Computed values

SnRhCoTi [F-43m]; DFT-r2SCAN; real part of the dielectric function at 633 nm: 25; imaginary part of the relative permittivity at 633 nm: 20
Sc4V2In3N3 [C2/c]; DFT-r2SCAN; calculated energy gap: 0.0 eV